With DFT-HSE06, we obtain for a Sr dopant on a Mg site in Zn$_{3}$MgSe$_{4}$ (P$\bar{4}$3m) (alloy with ordered site occupancies) a distance from the Sr atom to its nearest neighbour, Se (charge +2) of 2.89 Å, a displacement of the Sr atom from the lattice site (charge +2) of 1.80 Å, a distance from the Sr atom to its nearest neighbour, Se (charge 0) of 2.86 Å and a displacement of the Sr atom from the lattice site (charge 0) of 0.04 Å.